Relaxed structures from a DFT study of Ru substituting for Sc at the coincidence interface of Al3Sc(111) with N-terminated wurtzite AlN(000-1)

They can include metastable forms and reference structures, such as a clean host or a free molecule. Learned potentials proposed many of the starting structures, and made any amorphous part.

A slab (Al133N52RuSc26, net moment 2.4 μB), relaxed in r2SCAN with the first 42 atoms held:
212
Lattice="11.5584 0 0 -5.7792 10.0099 0 0 0 37.7" pbc="T T F"
N 8.093 0.797 13.529
N -0.288 1.554 13.53
Al 9.463 2.091 13.466
N 9.018 3.924 13.533
N 5.02 0.044 13.587
N 2.839 2.342 13.647
N 5.932 3.157 13.574
N 0.586 4.606 13.583
N 3.678 5.422 13.57
N 6.767 6.238 13.65
N -1.651 6.96 13.588
N 1.432 7.695 13.643
N 4.521 8.515 13.576
N -3.883 9.276 13.588
Al 3.24 0.523 14.183
Al 6.345 1.363 14.18
Al 1.031 2.829 14.208
Al 4.173 3.673 14.19
Al 7.252 4.425 14.202
Al -1.172 5.153 14.186
Al 1.919 5.875 14.188
Al 4.947 6.727 14.184
Al -3.413 7.491 14.183
Al -0.34 8.261 14.179
Al 2.761 9.023 14.195
Al 5.872 9.765 14.184
Al -2.12 7.066 16.731
Al -3.563 9.593 16.725
Al -0.656 9.577 16.728
Al 6.552 2.018 16.8
Al 0.74 2.106 16.828
Sc 3.612 2.074 16.824
Al 5.075 4.538 16.765
Al 7.989 4.525 16.83
Al -0.712 4.599 16.801
Al 2.209 4.629 16.763
Sc 6.587 7.032 16.822
Sc 0.801 7.121 16.827
Al 3.72 7.064 16.758
Al 2.271 9.589 16.826
Al 5.16 9.605 16.795
Sc 9.444 2.069 16.915
Ru 3.705 5.277 5.889
N 4.137 3.622 6.209
N 2.029 6.003 6.314
N 4.872 6.71 6.331
N 3.244 0.574 6.534
N 1.014 2.896 6.532
N 7.245 4.417 6.507
N -3.489 7.482 6.526
Al 1.305 7.867 6.538
N -0.413 8.269 6.488
N 2.812 8.914 6.463
N -5.605 9.862 6.512
N 6.371 1.287 6.584
N -1.195 5.176 6.579
Al 4.63 8.693 6.554
Al 4.998 0.054 6.815
Al 8.113 0.746 6.846
Al -0.282 1.619 6.809
N 9.452 2.075 6.778
Al 2.702 2.289 6.828
Al 6.053 3.072 6.82
Al 9.011 3.924 6.81
Al -1.642 6.946 6.837
Al -3.866 9.345 6.821
Al 0.534 4.623 6.861
Al 6.762 6.135 6.855
Al 3.294 6.977 7.742
N 5.842 3.174 8.75
N 1.592 7.616 8.683
N 4.484 8.343 8.691
N 5.016 0.018 8.818
Al 9.461 2.085 8.772
N 2.844 2.403 8.758
N 0.591 4.668 8.806
N 6.789 6.24 8.781
N -1.677 6.976 8.802
N -3.864 9.246 8.785
N 8.113 0.768 8.884
N -0.298 1.554 8.9
N 8.997 3.894 8.905
N 3.652 5.563 8.983
Al 6.31 1.34 9.147
Al -0.302 8.234 9.122
Al 5.892 9.735 9.111
Al 3.25 0.559 9.181
Al 1.041 2.86 9.185
Al 7.219 4.417 9.188
Al -1.211 5.174 9.175
Al 4.112 3.695 9.271
Al -3.414 7.49 9.286
Al 2.768 9.035 9.292
Al 1.823 5.866 9.445
Al 5.12 6.691 9.441
N 6.312 1.354 11.134
N -0.288 8.243 11.132
N 5.887 9.722 11.102
N 3.221 0.555 11.163
N 1.059 2.857 11.156
N 4.122 3.646 11.195
N 7.201 4.444 11.157
N -1.181 5.186 11.152
N -3.421 7.475 11.211
N 2.77 8.972 11.188
N 1.865 5.932 11.294
N 5.047 6.727 11.29
Al 8.069 0.792 11.534
Al -0.279 1.544 11.469
N 9.455 2.085 11.468
Al 9.003 3.934 11.497
Al 5.012 0.042 11.587
Al 5.907 3.137 11.642
Al -1.626 6.964 11.626
Al -3.887 9.279 11.628
Al 2.813 2.344 11.659
Al 0.544 4.609 11.68
Al 3.678 5.431 11.658
Al 6.819 6.21 11.722
Al 1.43 7.722 11.71
Al 4.557 8.519 11.686
Sc 0.805 0.429 19.22
Al 3.676 0.389 19.168
Sc 6.567 0.367 19.222
Al 9.47 0.385 19.203
Al -0.663 2.933 19.204
Al 2.206 2.934 19.169
Al 5.119 2.896 19.151
Al 7.976 2.897 19.205
Sc -2.148 5.42 19.224
Al 0.765 5.409 19.15
Sc 3.669 5.411 19.223
Al 6.543 5.382 19.173
Al -3.548 7.925 19.17
Al -0.683 7.912 19.167
Al 2.254 7.909 19.171
Al 5.121 7.923 19.151
Sc 0.782 3.751 21.548
Sc -2.108 8.746 21.546
Al -0.654 1.237 21.566
Al 2.222 1.241 21.556
Al 5.114 1.232 21.552
Al 8.003 1.231 21.57
Al -2.115 3.746 21.568
Al 3.666 3.747 21.556
Sc 6.547 3.732 21.557
Al -3.562 6.242 21.563
Al -0.671 6.245 21.556
Al 2.234 6.242 21.561
Al 5.115 6.24 21.563
Al -4.995 8.747 21.557
Al 0.785 8.739 21.556
Sc 3.676 8.74 21.552
Al 0.778 2.071 23.92
Sc 3.665 2.078 23.911
Al 6.563 2.081 23.936
Sc 9.455 2.073 23.934
Al -0.66 4.571 23.928
Al 2.23 4.582 23.92
Al 5.112 4.579 23.922
Al 8 4.571 23.924
Al -2.109 7.076 23.913
Sc 0.787 7.077 23.925
Al 3.673 7.076 23.925
Sc 6.558 7.073 23.944
Al -3.562 9.578 23.903
Al -0.656 9.586 23.913
Al 2.233 9.579 23.938
Al 5.119 9.58 23.917
Al 3.665 0.384 26.231
Sc 0.778 0.391 26.284
Sc 6.57 0.42 26.283
Al 9.459 0.41 26.315
Al -0.684 2.895 26.323
Al 2.233 2.896 26.289
Al 5.13 2.938 26.267
Al 8.006 2.918 26.319
Sc -2.104 5.406 26.262
Al 0.784 5.416 26.287
Sc 3.661 5.418 26.306
Al 6.567 5.377 26.312
Al -3.546 7.897 26.292
Al -0.652 7.917 26.269
Al 2.22 7.912 26.312
Al 5.106 7.908 26.309
Al 4.978 1.323 28.446
Sc 0.797 3.722 28.6
Al -0.636 6.294 28.609
Al 0.79 8.633 28.621
Sc -2.072 8.786 28.62
Al 2.209 1.202 28.659
Al 8.186 1.359 28.666
Al 3.661 3.789 28.712
Al -3.532 6.2 28.656
Al 5.12 6.207 28.678
Al -4.972 8.73 28.672
Sc 3.662 8.744 28.666
Al -0.654 1.239 28.838
Sc 6.537 3.696 28.788
Al -2.055 3.773 28.814
Al 2.171 6.247 28.835
Al 6.451 0.529 30.453
Sc 3.86 1.935 30.939
Al -2.104 6.897 30.914
Al 0.95 1.935 31.02
Al -0.235 5.074 30.951
Sc 6.621 6.927 31.011
Al 3.763 6.996 30.961
Al 5.288 9.503 30.989
Al 2.294 4.432 31.122
Al -3.594 9.489 31.064
Al 4.925 4.612 31.176

A slab (Al133N52Sc27, net moment 6.4 μB), relaxed in r2SCAN with the first 42 atoms held:
212
Lattice="11.5584 0 0 -5.7792 10.0099 0 0 0 37.7" pbc="T T F"
N 8.093 0.797 13.529
N -0.288 1.554 13.53
Al 9.463 2.091 13.466
N 9.018 3.924 13.533
N 5.02 0.044 13.587
N 2.839 2.342 13.647
N 5.932 3.157 13.574
N 0.586 4.606 13.583
N 3.678 5.422 13.57
N 6.767 6.238 13.65
N -1.651 6.96 13.588
N 1.432 7.695 13.643
N 4.521 8.515 13.576
N -3.883 9.276 13.588
Al 3.24 0.523 14.183
Al 6.345 1.363 14.18
Al 1.031 2.829 14.208
Al 4.173 3.673 14.19
Al 7.252 4.425 14.202
Al -1.172 5.153 14.186
Al 1.919 5.875 14.188
Al 4.947 6.727 14.184
Al -3.413 7.491 14.183
Al -0.34 8.261 14.179
Al 2.761 9.023 14.195
Al 5.872 9.765 14.184
Al -2.12 7.066 16.731
Al -3.563 9.593 16.725
Al -0.656 9.577 16.728
Al 6.552 2.018 16.8
Al 0.74 2.106 16.828
Sc 3.612 2.074 16.824
Al 5.075 4.538 16.765
Al 7.989 4.525 16.83
Al -0.712 4.599 16.801
Al 2.209 4.629 16.763
Sc 6.587 7.032 16.822
Sc 0.801 7.121 16.827
Al 3.72 7.064 16.758
Al 2.271 9.589 16.826
Al 5.16 9.605 16.795
Sc 9.444 2.069 16.915
N 3.239 0.543 6.54
N 4.128 3.629 6.539
N 1.896 5.931 6.534
N 5.012 6.715 6.519
N -3.441 7.477 6.539
N -0.325 8.253 6.5
N 6.352 1.317 6.576
N 1.004 2.842 6.561
N 7.236 4.4 6.556
N -1.214 5.17 6.558
N 2.789 9.018 6.559
N 5.894 9.797 6.611
Al 5.071 0.016 6.835
N 9.463 2.091 6.812
Al 5.96 3.097 6.846
Al 6.743 6.156 6.833
Al 1.392 7.749 6.849
Al 4.619 8.49 6.848
Al 8.091 0.833 6.878
Al -0.294 1.565 6.853
Al 2.738 2.357 6.859
Al 8.963 3.887 6.873
Al 0.575 4.586 6.861
Al 3.723 5.47 6.858
Al -1.615 7.014 6.855
Al -3.934 9.291 6.874
N 4.979 0.03 8.811
Al 9.467 2.087 8.831
N 2.834 2.33 8.795
N 5.876 3.145 8.814
N 0.566 4.691 8.799
N 3.653 5.4 8.802
N 6.797 6.244 8.803
N -1.675 6.954 8.799
N 1.467 7.717 8.791
N 4.521 8.498 8.817
N -3.836 9.262 8.812
N 8.107 0.764 8.893
N 9.025 3.929 8.887
N -0.299 1.577 8.957
Al 6.312 1.328 9.183
Al 1.039 2.869 9.191
Al 7.219 4.436 9.197
Al 5.003 6.713 9.205
Al -0.33 8.251 9.199
Al 5.897 9.765 9.171
Al 3.243 0.544 9.294
Al 4.125 3.622 9.29
Al -1.198 5.188 9.288
Al 1.899 5.942 9.287
Al -3.43 7.476 9.293
Al 2.779 8.992 9.295
N 3.226 0.552 11.217
N 6.31 1.337 11.153
N 1.067 2.875 11.16
N 4.123 3.633 11.207
N 7.213 4.44 11.164
N -1.178 5.193 11.196
N 1.9 5.937 11.204
N 5.003 6.705 11.172
N -3.428 7.476 11.216
N -0.32 8.249 11.174
N 2.762 8.98 11.209
N 5.91 9.738 11.15
Al 8.072 0.779 11.542
Al -0.274 1.556 11.466
N 9.45 2.095 11.455
Al 5.014 0.041 11.639
Al 5.913 3.134 11.637
Al 8.997 3.944 11.551
Al 4.556 8.5 11.639
Al 2.81 2.35 11.68
Al 0.584 4.635 11.663
Al 3.682 5.428 11.651
Al 6.771 6.215 11.659
Al -1.645 6.973 11.661
Al 1.435 7.714 11.678
Al -3.89 9.273 11.656
Sc 0.806 0.429 19.223
Al 3.676 0.388 19.168
Sc 6.567 0.367 19.22
Al 9.471 0.384 19.203
Al -0.662 2.932 19.206
Al 2.207 2.934 19.171
Al 5.119 2.895 19.151
Al 7.976 2.897 19.205
Sc -2.148 5.419 19.224
Al 0.766 5.408 19.151
Sc 3.67 5.41 19.225
Al 6.543 5.381 19.172
Al -3.547 7.925 19.17
Al -0.683 7.912 19.167
Al 2.255 7.909 19.17
Al 5.121 7.923 19.151
Al 5.113 1.232 21.55
Sc -2.107 8.744 21.55
Al -0.654 1.238 21.568
Al 2.225 1.242 21.558
Al 8.005 1.233 21.564
Al -2.115 3.748 21.57
Al 3.666 3.745 21.557
Sc 6.547 3.733 21.557
Sc 0.782 3.752 21.55
Al -3.56 6.241 21.564
Al -0.671 6.244 21.554
Al 2.234 6.241 21.557
Al 5.117 6.24 21.563
Al -4.993 8.748 21.56
Al 0.784 8.74 21.552
Sc 3.677 8.739 21.552
Al 0.779 2.071 23.921
Sc 3.671 2.074 23.916
Al 6.564 2.081 23.932
Sc 9.452 2.074 23.934
Al -0.664 4.571 23.931
Al 2.229 4.577 23.922
Al 5.114 4.578 23.923
Al 8.003 4.572 23.93
Al -2.111 7.071 23.918
Sc 0.784 7.077 23.912
Al 3.679 7.07 23.916
Sc 6.564 7.073 23.942
Al -3.557 9.578 23.91
Al -0.66 9.583 23.913
Al 2.23 9.583 23.923
Al 5.12 9.581 23.919
Sc 0.781 0.395 26.278
Al 3.665 0.387 26.255
Sc 6.569 0.419 26.254
Al 9.463 0.417 26.311
Al -0.681 2.895 26.318
Al 2.234 2.894 26.289
Al 5.125 2.93 26.283
Al 8.002 2.917 26.326
Sc -2.106 5.403 26.288
Al 0.786 5.419 26.278
Sc 3.675 5.414 26.298
Al 6.568 5.382 26.317
Al -3.541 7.906 26.308
Al -0.671 7.915 26.257
Al 2.243 7.915 26.265
Al 5.121 7.912 26.305
Al 4.998 1.31 28.487
Al 0.79 8.654 28.481
Sc 0.795 3.745 28.6
Al -0.645 6.255 28.64
Al 2.193 1.216 28.687
Al 8.142 1.334 28.684
Al 3.662 3.787 28.709
Al -3.539 6.206 28.681
Al 2.246 6.241 28.684
Al 5.109 6.225 28.693
Al -4.976 8.747 28.669
Sc 3.659 8.747 28.655
Sc -2.056 8.771 28.684
Al -0.659 1.234 28.785
Al -2.08 3.737 28.8
Sc 6.536 3.712 28.788
Al 6.391 0.341 30.502
Sc 3.807 2 30.959
Al -0.468 4.675 31.026
Al -2.127 6.825 30.953
Al 3.698 7.025 31.029
Sc 6.578 6.996 31.009
Sc 0.782 7.275 30.951
Al 5.254 9.571 30.977
Al 0.847 2.034 31.054
Al 4.91 4.648 31.139
Al -3.65 9.584 31.084
Al 2.225 4.589 31.156

A slab (Al133N52RuSc26, net moment 4.5 μB), relaxed in r2SCAN with the first 42 atoms held:
212
Lattice="11.5584 0 0 -5.7792 10.0099 0 0 0 37.7" pbc="T T F"
N 8.093 0.797 13.529
N -0.288 1.554 13.53
Al 9.463 2.091 13.466
N 9.018 3.924 13.533
N 5.02 0.044 13.587
N 2.839 2.342 13.647
N 5.932 3.157 13.574
N 0.586 4.606 13.583
N 3.678 5.422 13.57
N 6.767 6.238 13.65
N -1.651 6.96 13.588
N 1.432 7.695 13.643
N 4.521 8.515 13.576
N -3.883 9.276 13.588
Al 3.24 0.523 14.183
Al 6.345 1.363 14.18
Al 1.031 2.829 14.208
Al 4.173 3.673 14.19
Al 7.252 4.425 14.202
Al -1.172 5.153 14.186
Al 1.919 5.875 14.188
Al 4.947 6.727 14.184
Al -3.413 7.491 14.183
Al -0.34 8.261 14.179
Al 2.761 9.023 14.195
Al 5.872 9.765 14.184
Al -2.12 7.066 16.731
Al -3.563 9.593 16.725
Al -0.656 9.577 16.728
Al 6.552 2.018 16.8
Al 0.74 2.106 16.828
Sc 3.612 2.074 16.824
Al 5.075 4.538 16.765
Al 7.989 4.525 16.83
Al -0.712 4.599 16.801
Al 2.209 4.629 16.763
Sc 6.587 7.032 16.822
Sc 0.801 7.121 16.827
Al 3.72 7.064 16.758
Al 2.271 9.589 16.826
Al 5.16 9.605 16.795
Sc 9.444 2.069 16.915
Ru -3.053 5.74 5.257
N 7.378 4.511 6.346
N -3.389 7.337 6.33
N -1.373 5.213 6.379
N 3.238 0.538 6.504
N 4.124 3.644 6.497
N 1.852 5.934 6.51
N 4.969 6.714 6.518
N -0.316 8.277 6.51
N 6.37 1.351 6.556
N 0.982 2.85 6.578
N 2.782 9.031 6.575
N 5.901 9.767 6.589
Al 5.084 0.045 6.832
Al 2.772 2.409 6.817
Al 5.862 3.1 6.78
Al 0.501 4.602 6.776
Al 3.701 5.413 6.828
Al -3.923 9.263 6.807
Al 8.089 0.841 6.912
Al -0.281 1.539 6.883
N 9.477 2.076 6.866
Al 1.394 7.762 6.864
Al 4.6 8.487 6.856
Al 9.037 3.838 7.03
Al 6.637 6.227 6.958
Al -1.556 7.049 6.965
N 5.945 3.196 8.748
N 0.522 4.71 8.732
N -3.822 9.221 8.745
N 4.985 0.055 8.805
N 2.822 2.312 8.779
N 3.623 5.424 8.804
N 6.794 6.217 8.828
N -1.664 6.973 8.848
N 1.46 7.725 8.801
N 4.522 8.499 8.825
N 8.102 0.758 8.918
Al 9.473 2.054 8.941
N 9.006 3.925 8.936
N -0.286 1.557 8.969
Al 1.041 2.88 9.14
Al 6.317 1.359 9.169
Al 4.131 3.631 9.178
Al 4.962 6.709 9.225
Al -0.318 8.283 9.232
Al 5.917 9.744 9.164
Al 3.234 0.54 9.271
Al 7.219 4.436 9.32
Al -1.2 5.201 9.314
Al 1.876 5.94 9.275
Al -3.425 7.473 9.316
Al 2.778 8.986 9.307
N 6.303 1.354 11.145
N 1.065 2.889 11.137
N 5.921 9.731 11.144
N 3.218 0.546 11.201
N 4.132 3.631 11.156
N 7.21 4.446 11.217
N -1.177 5.196 11.208
N 1.885 5.933 11.198
N 5 6.705 11.18
N -3.433 7.476 11.224
N -0.317 8.264 11.188
N 2.762 8.979 11.218
Al -0.258 1.555 11.45
N 9.452 2.095 11.424
Al 8.063 0.778 11.54
Al 5.009 0.055 11.638
Al 2.812 2.357 11.643
Al 9.003 3.948 11.575
Al 3.674 5.416 11.632
Al 4.557 8.502 11.643
Al 5.895 3.135 11.653
Al 0.585 4.632 11.673
Al 6.761 6.227 11.69
Al -1.642 6.981 11.666
Al 1.436 7.712 11.684
Al -3.887 9.275 11.671
Sc 0.805 0.429 19.22
Al 3.675 0.389 19.168
Sc 6.567 0.367 19.222
Al 9.47 0.385 19.203
Al -0.663 2.932 19.204
Al 2.206 2.934 19.169
Al 5.118 2.896 19.151
Al 7.976 2.897 19.204
Sc -2.148 5.421 19.223
Al 0.766 5.409 19.151
Sc 3.669 5.411 19.224
Al 6.543 5.382 19.173
Al -3.548 7.925 19.169
Al -0.683 7.912 19.167
Al 2.255 7.909 19.17
Al 5.121 7.923 19.151
Sc 0.781 3.751 21.547
Sc -2.108 8.746 21.545
Al -0.654 1.237 21.566
Al 2.222 1.241 21.556
Al 5.114 1.232 21.552
Al 8.003 1.231 21.569
Al -2.115 3.747 21.568
Al 3.666 3.747 21.556
Sc 6.548 3.732 21.556
Al -3.562 6.242 21.563
Al -0.671 6.245 21.556
Al 2.234 6.242 21.561
Al 5.115 6.24 21.563
Al -4.995 8.747 21.557
Al 0.785 8.739 21.556
Sc 3.676 8.741 21.552
Al 0.778 2.071 23.92
Sc 3.665 2.078 23.911
Al 6.563 2.081 23.936
Sc 9.455 2.074 23.934
Al -0.66 4.571 23.928
Al 2.23 4.582 23.92
Al 5.112 4.579 23.922
Al 8 4.571 23.924
Al -2.109 7.076 23.913
Sc 0.787 7.077 23.924
Al 3.673 7.076 23.925
Sc 6.557 7.074 23.944
Al -3.562 9.578 23.903
Al -0.656 9.586 23.913
Al 2.233 9.58 23.938
Al 5.119 9.58 23.917
Al 3.665 0.385 26.231
Sc 0.778 0.391 26.284
Sc 6.57 0.42 26.282
Al 9.459 0.411 26.315
Al -0.684 2.896 26.323
Al 2.233 2.896 26.289
Al 5.13 2.938 26.267
Al 8.006 2.919 26.319
Sc -2.104 5.406 26.262
Al 0.784 5.416 26.287
Sc 3.661 5.419 26.306
Al 6.567 5.378 26.311
Al -3.546 7.897 26.292
Al -0.652 7.918 26.268
Al 2.219 7.913 26.312
Al 5.106 7.908 26.309
Al 4.979 1.323 28.447
Sc 0.797 3.723 28.6
Al -0.636 6.295 28.609
Al 0.79 8.633 28.621
Sc -2.073 8.786 28.62
Al 2.209 1.202 28.659
Al 8.186 1.359 28.666
Al 3.661 3.789 28.712
Al -3.532 6.2 28.656
Al 5.12 6.208 28.677
Al -4.972 8.73 28.672
Sc 3.662 8.744 28.666
Al -0.654 1.239 28.839
Sc 6.537 3.697 28.787
Al -2.055 3.773 28.814
Al 2.171 6.247 28.835
Al 6.451 0.529 30.454
Sc 3.86 1.935 30.939
Al -2.103 6.898 30.914
Al 0.95 1.935 31.02
Al -0.236 5.073 30.951
Sc 6.621 6.927 31.011
Al 3.763 6.996 30.961
Al 5.288 9.503 30.989
Al 2.294 4.432 31.121
Al -3.594 9.489 31.064
Al 4.925 4.612 31.176

A slab (Al133N52RuSc26, net moment 4.7 μB), relaxed in r2SCAN with the first 42 atoms held:
212
Lattice="11.5584 0 0 -5.7792 10.0099 0 0 0 37.7" pbc="T T F"
N 8.093 0.797 13.529
N -0.288 1.554 13.53
Al 9.463 2.091 13.466
N 9.018 3.924 13.533
N 5.02 0.044 13.587
N 2.839 2.342 13.647
N 5.932 3.157 13.574
N 0.586 4.606 13.583
N 3.678 5.422 13.57
N 6.767 6.238 13.65
N -1.651 6.96 13.588
N 1.432 7.695 13.643
N 4.521 8.515 13.576
N -3.883 9.276 13.588
Al 3.24 0.523 14.183
Al 6.345 1.363 14.18
Al 1.031 2.829 14.208
Al 4.173 3.673 14.19
Al 7.252 4.425 14.202
Al -1.172 5.153 14.186
Al 1.919 5.875 14.188
Al 4.947 6.727 14.184
Al -3.413 7.491 14.183
Al -0.34 8.261 14.179
Al 2.761 9.023 14.195
Al 5.872 9.765 14.184
Al -2.12 7.066 16.731
Al -3.563 9.593 16.725
Al -0.656 9.577 16.728
Al 6.552 2.018 16.8
Al 0.74 2.106 16.828
Sc 3.612 2.074 16.824
Al 5.075 4.538 16.765
Al 7.989 4.525 16.83
Al -0.712 4.599 16.801
Al 2.209 4.629 16.763
Sc 6.587 7.032 16.822
Sc 0.801 7.121 16.827
Al 3.72 7.064 16.758
Al 2.271 9.589 16.826
Al 5.16 9.605 16.795
Sc 9.444 2.069 16.915
Ru 5.65 3.178 5.542
N 4.042 3.651 6.138
N 6.373 1.476 6.326
N 7.184 4.266 6.32
N 3.246 0.547 6.473
N 0.997 2.853 6.545
N -1.177 5.215 6.474
N 1.898 5.932 6.512
N 5.032 6.686 6.455
N -3.431 7.447 6.51
N -0.307 8.3 6.537
N 2.807 8.972 6.489
N 5.9 9.783 6.532
Al 8.194 0.688 6.695
N 9.418 2.108 6.712
Al 9.134 3.96 6.687
Al 4.978 0.045 6.809
Al -0.285 1.573 6.823
Al 2.712 2.264 6.796
Al 0.535 4.614 6.811
Al 3.714 5.499 6.813
Al 6.735 6.16 6.814
Al -1.577 6.984 6.802
Al 1.438 7.786 6.81
Al 4.571 8.464 6.779
Al -3.861 9.318 6.815
Al 6.971 2.82 7.509
N 2.856 2.371 8.743
N 8.89 3.905 8.75
N 3.68 5.382 8.743
N 5.027 0.061 8.787
N 8.009 0.863 8.751
Al 9.456 2.091 8.795
N 0.573 4.678 8.781
N 6.805 6.203 8.761
N -1.698 6.987 8.778
N 1.459 7.69 8.781
N 4.563 8.508 8.782
N -3.876 9.261 8.78
N -0.316 1.565 8.855
N 5.975 3.119 8.989
Al 1.05 2.875 9.14
Al -1.223 5.191 9.137
Al 2.772 9.007 9.127
Al 3.241 0.556 9.176
Al 5.005 6.718 9.175
Al -0.326 8.247 9.15
Al 5.899 9.762 9.211
Al 4.141 3.621 9.274
Al 1.9 5.924 9.261
Al -3.438 7.493 9.267
Al 6.281 1.251 9.418
Al 7.233 4.521 9.42
N 1.06 2.86 11.132
N -1.197 5.177 11.114
N 2.761 9.006 11.119
N 3.229 0.552 11.163
N 4.132 3.634 11.194
N 1.909 5.931 11.187
N 5.005 6.708 11.153
N -3.441 7.484 11.2
N -0.327 8.246 11.156
N 5.905 9.759 11.156
N 6.316 1.306 11.264
N 7.232 4.472 11.269
N 9.448 2.098 11.437
Al -0.264 1.562 11.524
Al 8.092 0.758 11.602
Al 9.024 3.954 11.607
Al 0.576 4.632 11.623
Al -1.648 6.962 11.626
Al 1.439 7.721 11.63
Al 4.541 8.509 11.613
Al -3.883 9.286 11.643
Al 4.983 0.007 11.667
Al 2.809 2.343 11.657
Al 5.909 3.137 11.664
Al 3.681 5.429 11.653
Al 6.763 6.259 11.712
Sc 0.805 0.428 19.219
Al 3.675 0.389 19.167
Sc 6.567 0.367 19.221
Al 9.47 0.385 19.202
Al -0.663 2.932 19.203
Al 2.206 2.934 19.169
Al 5.117 2.895 19.15
Al 7.976 2.897 19.204
Sc -2.147 5.421 19.222
Al 0.766 5.41 19.151
Sc 3.669 5.41 19.222
Al 6.543 5.382 19.172
Al -3.548 7.925 19.169
Al -0.683 7.912 19.167
Al 2.254 7.909 19.17
Al 5.122 7.922 19.151
Sc 0.781 3.751 21.546
Sc -2.108 8.746 21.545
Al -0.654 1.237 21.566
Al 2.222 1.241 21.555
Al 5.114 1.232 21.552
Al 8.003 1.231 21.569
Al -2.115 3.747 21.567
Al 3.666 3.747 21.555
Sc 6.548 3.732 21.555
Al -3.561 6.242 21.562
Al -0.671 6.245 21.556
Al 2.234 6.242 21.56
Al 5.115 6.24 21.562
Al -4.995 8.747 21.557
Al 0.785 8.739 21.555
Sc 3.676 8.741 21.55
Al 0.778 2.071 23.919
Sc 3.665 2.078 23.91
Al 6.563 2.081 23.935
Sc 9.455 2.073 23.934
Al -0.66 4.571 23.927
Al 2.23 4.582 23.919
Al 5.113 4.579 23.921
Al 8 4.571 23.923
Al -2.109 7.076 23.913
Sc 0.788 7.077 23.924
Al 3.673 7.076 23.924
Sc 6.558 7.073 23.943
Al -3.562 9.578 23.903
Al -0.656 9.586 23.912
Al 2.233 9.58 23.937
Al 5.119 9.58 23.916
Al 3.665 0.384 26.231
Sc 0.778 0.391 26.283
Sc 6.57 0.42 26.282
Al 9.459 0.41 26.314
Al -0.684 2.895 26.322
Al 2.234 2.896 26.288
Al 5.13 2.938 26.266
Al 8.007 2.918 26.318
Sc -2.104 5.406 26.261
Al 0.784 5.416 26.286
Sc 3.661 5.419 26.305
Al 6.567 5.377 26.311
Al -3.546 7.897 26.291
Al -0.652 7.917 26.268
Al 2.22 7.913 26.311
Al 5.107 7.907 26.308
Al 4.979 1.323 28.446
Sc 0.797 3.722 28.598
Al -0.635 6.294 28.608
Al 0.791 8.633 28.621
Sc -2.072 8.786 28.62
Al 2.209 1.202 28.658
Al 8.186 1.359 28.666
Al 3.661 3.789 28.711
Al -3.532 6.2 28.656
Al 5.12 6.207 28.677
Al -4.971 8.73 28.671
Sc 3.663 8.744 28.665
Al -0.654 1.239 28.836
Sc 6.537 3.697 28.787
Al -2.055 3.773 28.813
Al 2.171 6.247 28.834
Al 6.451 0.529 30.453
Sc 3.86 1.935 30.939
Al -0.239 5.067 30.949
Al -2.103 6.896 30.914
Al 0.949 1.935 31.019
Sc 6.62 6.928 31.01
Al 3.762 6.996 30.959
Al 5.288 9.504 30.988
Al 2.293 4.433 31.119
Al -3.594 9.489 31.063
Al 4.925 4.612 31.175
